Computed values

compound	space group	system	functional	remark	result
CsRuP2O8	R-3, No. 148	-	r²SCAN	-	mn* parallel to the (001) plane 1.8 m0
Hf4Ni2Ga5	P2/m	-	r²SCAN	-	NN Ni–Ni separation 2.46 Å; shortest Ni–Ga bond length 2.52 Å; shortest Hf–Ni bond length 2.60 Å; NN Ga–Ga separation 2.64 Å
AlAg2La	P63/mmc, No. 194	-	r²SCAN	-	electronic density of states at the Fermi level N(EF) 1.01 per eV per atom
ordered Sr0.5Ca0.5SnO3	Pmn21, No. 31	-	GW (G0W0@r2SCAN)	-	computed minimum direct band gap 4.48 eV; quasiparticle renormalization factor Z at the VBM 0.77; quasi-particle pole strength at the conduction band bottom 0.83; computed band gap with SOC 4.42 eV; computed direct band gap with SOC 4.48 eV
ordered FeRh2In0.5Al0.5	P4/mmm, No. 123	-	r²SCAN	-	per-atom electron population of the occupied Fe(3d) states 6.4; occupied Fe 3d band centre relative to EF -4.08 eV; per-atom electron population of the occupied Rh(4d) states 8.4; occupied Rh 4d band centre relative to EF -3.05 eV; per-atom electron population of the occupied In(5s) states 1.2; occupied In 5s band centre relative to EF -6.97 eV
ScHfNi2Sb2	I-42d	-	r²SCAN	-	electronic density of states at the Fermi level N(EF) 0.38 per eV per atom
Y3Cu4P4O2	I4/mmm	-	r²SCAN	metallic, and in good metals electrons carry most of the heat	B/G 2.15; vl 5.50 km s⁻¹; transverse sound velocity 2.95 km s⁻¹; average speed of sound 3.29 km s⁻¹; ΘD 395 K; minimum phonon thermal conductivity 1.0 W/m-K
Fe3Cr3GeAs2	P-62m, No. 189	-	r²SCAN	-	formation energy from the elements -0.10 eV per atom
MnRa3N3	P63/m, No. 176	-	HSE06	-	computed energy gap 0.00 eV
C14H13IN2O3	P-1, No. 2	-	r2SCAN+rVV10 shifted to the HSE06 gap	-	long-wavelength index of refraction 1.91; high-frequency relative permittivity 3.64; n(589 nm) 2.03; static electronic birefringence 0.498; birefringence (λ = 589 nm) 0.705; energy at which direct absorption first reaches 1 per micrometre 3.12 eV
Ba2RuIrSi2	P-4m2	193Ir Mössbauer spectrum	r2SCAN+rVV10	-	δ(Ir) relative to metallic Ir 0.22 mm/s
Sn2La5Si	Pbam, No. 55	-	r²SCAN	-	Fermi-level DOS including spin-orbit effects 0.54 per eV per atom
In2Te2S	Imm2, No. 44	-	r2SCAN+rVV10	-	me* along b 0.15 m0; electron effective mass me* along the a direction 0.15 m0; electron effective mass along c 0.19 m0
SrAl2P2O8F2	P212121, No. 19	-	r²SCAN	-	per-atom electron population of the occupied F(2p) states 5.7; VBM-referenced center of mass of the occupied F 2p partial DOS -3.67 eV
In2Au6Pd	C2/m, No. 12	-	r²SCAN	-	per-atom electron population of the occupied In(5p) states 2.3; occupied In 5p band centre relative to EF -4.34 eV
Ag3LaSr2	Cmmm, No. 65	-	r²SCAN	-	L* 71; a* coordinate in CIELAB color space 8; b* (CIELAB color) -2; colour coordinate C* (CIELAB) 8
IrRhMg2O8	Cmmm, No. 65	-	r²SCAN	-	average QTAIM charge of Mg 1.77 e; average QTAIM charge of Rh 1.89 e; average QTAIM charge of Ir 2.40 e; average QTAIM charge of O -0.98 e
PdNiGe2	Pmc21, No. 26	-	r²SCAN	-	electronic density of states at the Fermi level N(EF) 0.27 per eV per atom
pyrochlore Ni2Hg2SF6	-	-	r2SCAN+U	-	formation energy from the elements -1.80 eV per atom
AlHf3O	Cmcm, No. 63	-	r²SCAN	-	Fermi-level DOS including spin-orbit effects 0.48 per eV per atom; atomization energy per atom with SOC 6.21 eV per atom
CsRb2KI4	P2/m	-	r2SCAN shifted to the HSE06 gap + SOC	-	energy at which direct absorption first reaches 1 per micrometre 4.62 eV; computed energy difference ΔE (absorption onset minus band gap) 0.04 eV; energy at which direct absorption first reaches 10 per micrometre 5.43 eV; optical absorption coefficient for vertical transitions at a wavelength of 589 nm 0.00 per μm; η_max of an ideal 0.5 μm thick solar cell (direct transitions only) 0.0 %
Ru2FeGa	P4/mmm	-	r²SCAN	-	shortest Ru–Fe bond length 2.58 Å; shortest Ru–Ga bond length 2.58 Å
Ga2Mg3Ba2	C2/m, No. 12	-	r²SCAN	-	elastic stiffness C44 21.3 GPa; elastic stiffness C55 11.9 GPa; elastic stiffness C66 25.9 GPa; elastic stiffness C15 -2.4 GPa; elastic stiffness C25 -1.9 GPa; elastic stiffness C35 0.4 GPa
CuRh4Ca2Sb3	P-4m2, No. 115	121Sb Mössbauer spectrum	r²SCAN	-	average Mössbauer isomer shift (IS) referenced to InSb 1.96 mm/s